Simulation summary

Ni₂Ga₃/InAlP₂(001) contact; r²SCAN; γ_int: 0.93 J m-2
YZn/diamond(001) contact; r²SCAN; γ_int: 1.97 J m-2
CoSn₂(110)/YRh₂(111); r2SCAN+rVV10; work of separation: 3.62 J m-2; closest atomic contact across the interface: 2.51 Å; contact potential difference: 1.13 eV
NbIr₃/3C-SiC(110) contact; r²SCAN; γ_int: 1.99 J m-2
orthorhombic BaTiO₃(010)/InP(110) interface; r2SCAN+rVV10 with HSE06 band edges; valence band discontinuity ΔEv (positive if higher in the film): -3.12 eV; conduction band discontinuity ΔEc (positive if higher in the film): -0.99 eV
AgAlSe₂(110)/AlAs(110) interface; r2SCAN+rVV10 with dielectric-dependent hybrid r2SCAN band edges (remark: this method missed its lab check); valence band discontinuity ΔEv (positive if higher in the film): -0.61 eV; conduction band discontinuity ΔEc (positive if higher in the film): -0.07 eV
interface between a-Hf₀.₆Ta₀.₄O₁.₆N₀.₄ and 4H-SiC; r2SCAN with hybrid band edges (remark: a learned potential made the glass; this method failed a lab check: barrier for electrons); electron barrier height: -0.091 eV
Ge(110)/InGaP₂(112) [zincblende (110)] interface, fit 2; r2SCAN+rVV10 with HSE06 band edges (remark: not checked against measurements); valence band discontinuity ΔEv (positive if higher in the film): 0.95 eV; conduction band discontinuity ΔEc (positive if higher in the film): -0.16 eV
Ca/β-Ga₂O₃(100) contact; r²SCAN; γ_int: -5.14 J m-2
crystalline HfZr on top of a-ZrO₂, interfacial oxygen 7 nm⁻²; r²SCAN (remark: a learned potential made the glass); separated-electrode WF: 3.673 eV; rigid work of separation: 3.012 J m-2
NbZn₃/GaN(0001) contact; r²SCAN; γ_int: 1.11 J m-2
ZrSe₃(001)/AlInP₂(001) [zincblende (100)] interface; r2SCAN+rVV10 with HSE06 band edges; valence band discontinuity ΔEv (positive if higher in the film): -0.22 eV; conduction band discontinuity ΔEc (positive if higher in the film): -1.46 eV